## CuScS2(11-20)/WSe2(0001) junction
r2SCAN+rVV10 results
work of separation (WoS): 0.378 J/m²
closest atomic contact across the interface: 3.16 Å
interface dipole potential step ΔV: 0.282 eV

## SmSF(001)/ZnO(11-20) junction
r2SCAN+rVV10 results
work of separation (WoS): 1.65 J/m²
closest atomic contact across the interface: 2.27 Å
interface dipole potential step ΔV: 0.837 eV

## Ba3V2O8(01-12)/SrMg2As2(0001) junction, coincidence cell 2
r2SCAN+rVV10 results
work of separation (WoS): 0.845 J/m²
closest atomic contact across the interface: 2.02 Å
interface dipole potential step ΔV: -1.42 eV

## NbRu(101)/IrSi(101) junction, coincidence cell 2
r2SCAN+rVV10 results
work of separation (WoS): 4.20 J/m²
closest atomic contact across the interface: 2.44 Å
Φ(NbRu) − Φ(IrSi): -0.727 eV

## PdS2(001)/As2Te3(001) junction
r2SCAN+rVV10 results
work of separation (WoS): 0.351 J/m²
closest atomic contact across the interface: 3.04 Å
interface dipole potential step ΔV: 0.0700 eV

## bilayer Nb3SBr7
r2SCAN+rVV10 results
remark: this method failed a lab check: normal stiffness
interfacial normal stiffness: 54.1 GPa/nm

## Ge/Hg0.125Zn0.875S0.0625Se0.9375 heterostructure on Ge(110)
HSE06 + SOC results
VBM of Ge relative to Hg0.125Zn0.875S0.0625Se0.9375: 1.29 eV
calculated band gap E_g of Ge: 0.716 eV
calculated band gap E_g of Hg0.125Zn0.875S0.0625Se0.9375: 1.88 eV

## RuSe2(100)/Ba2SnO4(001) interface
r2SCAN+rVV10 with HSE06 band edges results
VBM of RuSe2 relative to Ba2SnO4: -0.105 eV
CBM of RuSe2 relative to Ba2SnO4: -3.30 eV